hexagonal CeAgGe (P6_3mc, #186) | PBEsol+D3(BJ) (remark: doubtful: it includes the strain energy of another functional's geometry) | formation energy: -0.45 eV per atom
trigonal Sr3Al3Ge2NbO14 (P321, #150) | LDA | formation energy: -3.05 eV per atom